Computed values

[PBE0-D3(BJ)//ωB97X-D3(BJ)] the gas-phase ion-pair formation e⁻ + SiMeF3 → SiMeF2⁺ + F⁻ + e⁻ (remark: not checked against measurements): minimum energy thermochemically required for the reaction at 0 K = 11.31 eV
[r2SCAN-D4//ωB97X-D3(BJ)] ionizing electron–MoH(CO) collision in the gas phase that yields the MoH cation, a neutral CO fragment and 2 free electrons (remark: not checked against measurements): minimum energy thermochemically required for the reaction at 0 K = 8.95 eV
[ωB97M-V//ωB97X-D3(BJ)] gas-phase dissociative ionization e⁻ + Ru(EtCp)Et(CO)2 → RuEt(CO)2 + EtCp⁺ + 2 e⁻ (remark: not checked against measurements; a ground state's spin is unsure): minimum energy thermochemically required for the reaction at 0 K = 11.67 eV
[B2GP-PLYP-D3(BJ)//ωB97X-D3(BJ)] the gas-phase ion-pair formation e⁻ + GeF(NH2)2 → Ge(NH2)2⁺ + F⁻ + e⁻ (remark: not checked against measurements): minimum energy thermochemically required for the reaction at 0 K = 8.55 eV
[PBE0-D3(BJ)//ωB97X-D3(BJ)] electron-impact fragmentation of ZrF3(NH2) gas into the cation ZrF2(NH2)⁺ and the atomic anion F⁻ (remark: not checked against measurements): minimum energy thermochemically required for the reaction at 0 K = 10.36 eV
[B2GP-PLYP-D3(BJ)//ωB97X-D3(BJ)] gas-phase dissociative ionization e⁻ + MoCp2H2 → MoCpH2⁺ (rearranged) + Cp + 2 e⁻ (remark: not checked against measurements): minimum energy thermochemically required for the reaction at 0 K = 12.04 eV
[r2SCAN-D4//ωB97X-D3(BJ)] gas-phase dissociative electron attachment e⁻ + C2F5CH=CH2 → CH2CHCF2 + CF3⁻, parent molecule: 3,3,4,4,4-pentafluoro-1-butene (remark: not checked against measurements): minimum energy thermochemically required for the reaction at 0 K = 1.59 eV
[r2SCAN-D4//ωB97X-D3(BJ)] gas-phase dissociative ionization e⁻ + SiH2(NHtBu)2 → SiH(NHtBu)2 + H⁺ + 2 e⁻ (remark: not checked against measurements): minimum energy thermochemically required for the reaction at 0 K = 17.36 eV
[CCSD(T)//ωB97X-D3(BJ)] gas-phase dissociative electron attachment e⁻ + C6H5Cl → C6H4Cl⁻ (SMILES Clc1[c]cccc1) + H, parent molecule: chlorobenzene (remark: not checked against measurements): minimum energy thermochemically required for the reaction at 0 K = 3.12 eV
[ωB97M-V//ωB97X-D3(BJ)] gas-phase dissociative electron attachment e⁻ + MoCpMe(CO) → MoMe(CO) + Cp⁻ (remark: not checked against measurements; a ground state's spin is unsure): minimum energy thermochemically required for the reaction at 0 K = 2.11 eV
[CCSD(T)//ωB97X-D3(BJ)] gas-phase ion-pair formation e⁻ + GeH3(iPr) → GeH3⁻ + iPr⁺ + e⁻ (remark: not checked against measurements): minimum energy thermochemically required for the reaction at 0 K = 8.88 eV
[PBE0-D3(BJ)//ωB97X-D3(BJ)] the gas-phase dissociative ionization e⁻ + Pd(allyl)F → Pd(allyl)⁺ + F + 2 e⁻ (remark: not checked against measurements): minimum energy thermochemically required for the reaction at 0 K = 10.68 eV